Simulation summary

1. hydroxylated monoclinic ZrO2(-111), with 4.5 bridging OH per nm², reaction Zr(NMe2)4 → Zr(NMe2)3* + NMe2* (Zr(NMe2)4 = tetrakis(dimethylamido)zirconium) at a full inhibitor layer of (dimethylamino)trimethylsilane (bound by SiMe3(NMe2) + H* → SiC3H9* + C2H7N; 3.0 per nm²), less one molecule per cell,, 1.33 nm² cell: rev-vdW-DF2//r2SCAN+rVV10 (remark: not checked against measurements; from a constrained structure, not a true saddle; other bonds change too) apparent activation energy relative to the separated reactants 0.02 eV, Ea from the adsorbed state 0.75 eV, inhibitor-induced shift in transition-state energy (inhibited minus uninhibited surface, each at its best site) 1.07 eV
2. anion dissociation (SnH2Br⁻ → SnH2⁻ + Br, gas phase): ωB97M-V//ωB97X-D3(BJ) (remark: not checked against measurements) 0 K dissociation energy 3.71 eV
3. neutral N atom interacting with a second neutral N atom in vacuum, lowest-energy state found, zero impact parameter, as a function of c.m. collision energy: scalar-relativistic r2SCAN (remark: not checked against measurements) r_min at 1000 eV 0.2187 Å, r_min at 3000 eV 0.1189 Å
4. amorphous Al2O3 on amorphous In3GaZn2O8, Al atom (bonded to 5 O at 1.83 to 1.89 Å; 2.6 Å from the defect's centre; 4.9 Å into the amorphous Al2O3 from the interface) at interstitial H (charge +1; 4.1 Å into the amorphous Al2O3 from the interface) in a stack: HSE06 ΔSCF (remark: atoms' shifts narrowly missed their lab check; one small model of the interface; includes a wider rearrangement of the stack; the frozen core made Al's shifts 12% off in test molecules) Al 2p BE shift vs. the same atom without the defect 0.54 eV
5. an isolated pair of neutral Cu and Nb atoms, lowest electronic state found, spin-unrestricted: scalar-relativistic r2SCAN ⟨S²⟩(R = 1.3 Å) 6.03, ⟨S²⟩(R = 1.4 Å) 6.04, ⟨S²⟩(R = 1.5 Å) 6.05, ⟨S²⟩(R = 1.6 Å) 6.06, ⟨S²⟩(R = 1.8 Å) 6.02, ⟨S²⟩(R = 2 Å) 6.02
6. appearance of O⁺ from gaseous OsOF under electron impact (co-products: OsF + 2 e⁻): ωB97M-V//ωB97X-D3(BJ) (remark: not checked against measurements; includes a large, rough spin-orbit shift) thermochemical reaction threshold ΔE(0 K) 19.68 eV
7. process TiCl3(NSi2H6)(g) + e⁻ → TiCl3(g) + NSi2H6⁺(g, rearranged) + 2e⁻: ωB97M-V//ωB97X-D3(BJ) (remark: not checked against measurements) thermochemical reaction threshold ΔE(0 K) 9.29 eV
8. bare W(110) surface, ordered monolayer of the alkyne C6H10 (R-C≡CH → RCC* + ½ H2, R = butyl), 4.04 molecules/nm², 2 per cell: rev-vdW-DF2 (remark: this kind of calculation missed its lab check; such tilts were far too large) average tilt of the tails away from the perpendicular to the surface 45.5 degrees
9. the gas-phase dissociative electron attachment e⁻ + WF4 → WF3⁻ + F: B2GP-PLYP-D3(BJ)//ωB97X-D3(BJ) (remark: not checked against measurements) thermochemical reaction threshold ΔE(0 K) 4.22 eV
10. orthorhombic Hf0.5Zr0.5O2 between TiN(111) electrodes with 5.6 more O per nm², O atom (bonded to 3 Ti at 2.17 to 2.27 Å and 2 Zr at 2.18 to 2.43 Å; 3.3 Å from the defect's centre; 1.4 Å outside the electrode's outer plane that the polarization points away from) at Cl on O's site (1.6 Å into the orthorhombic Hf0.5Zr0.5O2 from the electrode's outer plane that the polarization points away from) in a stack: PBEsol ΔSCF on r2SCAN geometries (remark: atoms' shifts narrowly missed their lab check; one small model of the interface; the oxide has a head-to-head domain wall) O 1s BE shift vs. the same atom without the defect 0.24 eV, O 1s ΔBE, initial-state part (with defect minus without, same atom) 0.24 eV, core-hole screening contribution to the O 1s shift with respect to the same atom in the absence of the defect 0.00 eV
11. gaseous CoHCl3: ωB97M-V//ωB97X-D3(BJ) (remark: spin-contaminated; a species has a lower, rearranged form) energy of the quartet relative to the doublet 17.2 kJ/mol
12. gas-phase ion-pair formation e⁻ + BCl(OEt) → B(OEt)⁺ + Cl⁻ + e⁻: PBE0-D3(BJ)//ωB97X-D3(BJ) (remark: not checked against measurements) thermochemical reaction threshold ΔE(0 K) 8.50 eV
13. Al (Fm-3m, #225), freestanding 1.15 nm (111) film, 5 atomic planes, ordered array of 7.3 H adatoms per nm² on the upper surface, at 300 K, current flow in the [1-21] direction: DFT (r2SCAN) (remark: not checked against measurements; the adsorbed layer is unstable against desorbing as molecules) conductance per unit width in the ballistic limit 15.0 G₀/nm, ballistic conductance per unit cross-sectional area 1.01 ×10¹⁵ S/m², ballistic conductance per unit area normalised by its bulk value 0.709, conductivity relative to bulk at the same constant relaxation time 0.458, G_bal/G_bal,clean along the same crystal direction 0.705
14. HfSiO4 (I41/amd), Si on Hf's site next to a vacancy of O, charge +2, Cs symmetry, local vibrational mode: the 2nd highest of 5, mostly of atoms other than the defect's Si, in a phonon gap: RPBE at r2SCAN's lattice (remark: its lab check passed, but had no case like this) vibrational wavenumber in the harmonic approximation using a cell with 96 sites 830 1/cm
15. tetragonal HfO2, interstitial iron: DD-RSH-CAM (remark: a lower state may be missing; less sure for a partly filled d or f shell; an unsure finite-size correction; this method missed its lab check) (6+/5+) thermodynamic transition level above the valence band edge 1.50 eV, (6+/5+) thermodynamic transition level below the conduction band edge 5.81 eV
16. gas-phase reaction HfI4 + Si(OH)(NH2)3 → Hf(OSi(NH2)3)I3 + HI, second reactant: a molecular model of a silanol on nitride; surface modeled: silicon nitride: PBE0-D3(BJ)//ωB97X-D3(BJ) (remark: not checked against measurements; the new group bends back onto the metal, which a surface may not allow) heat of reaction ΔH at 298 K -57.3 kJ/mol
17. gas-phase dissociative ionization e⁻ + MeCHO → HCO + CH3⁺ + 2 e⁻, parent molecule: acetaldehyde: r2SCAN-D4//ωB97X-D3(BJ) thermochemical reaction threshold ΔE(0 K) 13.48 eV
18. C-doped Ir(100) (one substitutional dopant, site 1.8 Å below the surface), C shifts off the site during geometry optimization: rev-vdW-DF2 (remark: this method missed its lab check on pure metals; the real surface reconstructs, unlike this one) substitution energy of C for Ir (C referenced to gas-phase CH4 minus 2 H2, Ir to solid Ir) 2.02 eV, impurity segregation energy, E(this site) − E(same site type 3.8 Å deep) -2.40 eV
19. zinc-blende Ge0.5Si0.5, lanthanum atom occupying a germanium lattice site, atoms exchanged with reservoirs of the pure elements: rev-vdW-DF2 with HSE06 band edges (remark: not converged with the cell's size; not checked against measurements) defect formation energy at mid-gap 1.94 eV, most stable charge state with the Fermi level at midgap -1 e
20. GaN (P63mc, #186), Sn substituting for Ga at an a-type threading edge dislocation (TED), Burgers vector 1/3⟨11-20⟩, line along [0001], glide plane (1-100), core structure: 5/7 ring, one defect per 10.4 Å of line: HSE06 on r2SCAN geometries (remark: not checked against measurements) equilibrium charge state q at the dislocation core for EF = E_VBM + 51% of Eg 1 e, lowest-formation-energy charge state in the bulk crystal, EF − EV = 51% of Eg 1 e, charge transition level ε(+1/0) at the dislocation core, relative to the bulk VBM 2.21 eV, charge transition level ε(0/-1) at the dislocation core, relative to the bulk VBM 2.23 eV
21. OH adsorbed on Si(111), with one Cl on each top Si atom, coverage 0.87 per nm², intact: r2SCAN+rVV10 adsorption-induced deformation energy of the surface 1.49 eV, deformation energy of the adsorbate 0.01 eV, interaction energy between the deformed adsorbate and the deformed surface -3.43 eV, nonlocal dispersion contribution to the adsorption energy -0.14 eV, ΔZPE of adsorption 0.14 eV, highest normal-mode wavenumber of the adsorbate in the harmonic approximation 3440 1/cm
22. the gas-phase reaction MnCp(vtms)(CO)2 → MnCp(vtms)(CO) + CO, vtms: vinyltrimethylsilane: PBE0-D3(BJ) Mn-C bond distance to the departing ligand in the reactant complex 1.763 Å, total Wiberg-Mayer bond order to the dissociating ligand 1.02, relaxed force constant of the breaking bond 348 N/m, QTAIM charge of the leaving ligand in the reactant -0.26 e, electronic dissociation energy to unrelaxed fragments 215 kJ/mol
23. amorphous In-Ga-Zn oxide (In:Ga:Zn = 1:1:4), O atom (bonded to 1 In and 3 Zn; 3.12 Å from the defect) at an O vacancy (charge 0; the missing O was bonded to 4 Zn; nearest metals Zn at 1.5 Å, Zn at 1.8 Å, Zn at 1.9 Å, Zn at 2.8 Å and Zn at 3.3 Å): LAK on r2SCAN geometries (remark: such values missed their lab check; a learned potential made the glass; the sign means little, as η is near 1) nuclear quadrupole coupling constant C_Q of ¹⁷O -3.79 MHz
24. zinc-blende AlP (F-43m), C on P's site, charge -1, no free-carrier scattering, 1e20 defects/cm³: HSE06 (partly with r2SCAN force constants) + T-matrix and Boltzmann transport (remark: the same calculation in r2SCAN missed its lab check on dopants that give free carriers; the defect's scattering is probably a little low) average inverse relaxation time for phonon-defect scattering at 1 THz (force-constant change ΔK only) 0.018 ns⁻¹, average inverse relaxation time for phonon-defect scattering at 1.5 THz (force-constant change ΔK only) 0.12 ns⁻¹, average inverse relaxation time for phonon-defect scattering at 2 THz (force-constant change ΔK only) 0.55 ns⁻¹, average inverse relaxation time for phonon-defect scattering at 3 THz (force-constant change ΔK only) 5.3 ns⁻¹, average inverse relaxation time for phonon-defect scattering at 4 THz (force-constant change ΔK only) 29 ns⁻¹, average inverse relaxation time for phonon-defect scattering at 6 THz (force-constant change ΔK only) 120 ns⁻¹